Computed values

Q: What does revPBE+D3 give for wurtzite gallium(III) phosphide(101̄0) (13.4 Å thick layer) (remark: doubtful: it includes the strain energy of another functional's geometry)?
A: The E_surf is 0.92 J/m^2.
Measurements on GaP (F-43m) find a surface energy of 2 J/m² (single crystal, (111) face, indentation bend fracture).

Task: estimate the WC result for a neutral Cd self-interstitial in Cd₃S₄Zn in P4̄3m, No. 215 (supercell of 32 atoms).
Answer: calculated largest spacing between adjacent energy levels near the Fermi level 0.938 eV and calculated highest occupied to lowest unoccupied eigenvalue gap 0.938 eV

Q: What does HSE06@PBE give for barium hexafluorogermanate(112̄0) in R3̄m, No. 166 (7.5 Å thick layer)?
A: The calculated min. direct gap is 8.081 eV.

Q: What does rev-vdW-DF2 give for a nanosheet of alpha-molybdenum trichloride in C2/m, No. 12 (2 layers thick)?
A: The VBM depth below vacuum is 5.46 eV.

Q: What does HSE06@PBE give for AlN₃Sr₃(0001) in P6₃/m, No. 176 (13.3 Å thick layer)?
A: The calculated E_g is 1.55 eV.

Task: estimate the PBEsol result for MoP₂Zr in Imm2, No. 44.
Answer: calculated E_g 0.00 eV

Task: estimate the PBE result for LuOCl in P4/nmm.
Answer: one-third of the trace of the high-frequency dielectric tensor 3.675, zero-frequency electronic refractive index (directional average) 1.917 and refractive index difference n_e − n_o -0.222

Task: estimate the LDA result for the (010) facet of sinoite (disilicon dinitride oxide) (5.5 Å thick layer).
Answer: CBM depth below vacuum 3.99 eV

Q: What does PBE give for BrCl₅Rb₂Sn in I4mm, No. 107?
A: The one-third of the trace of the high-frequency dielectric tensor is 2.806 and the zero-frequency electronic refractive index (directional average) is 1.675.

Q: What does r2SCAN give for a Na atom occupying a Li lattice site in wurtzite lithium bromide in P6₃mc, No. 186 (1 in every 18 substituted)?
A: The energy of substitution is 0.17 eV.

Q: What does r2SCAN give for P at a substitutional site (site 1 of 2) in tin in P6₃/mmc, No. 194 (3.12% P substitution)?
A: The lattice parameter a is 4.630 Å, the lattice constant c is 15.06 Å, the average distance from the dopant site to its 4 nearest neighbors is 2.691 Å and the relative change in mean atomic volume is -1.201 %.

Q: What does PBE give for CdPbSSe(112̄0) in R3m, No. 160 (10.4 Å thick layer)?
A: The VBM depth below vacuum is 5.17 eV.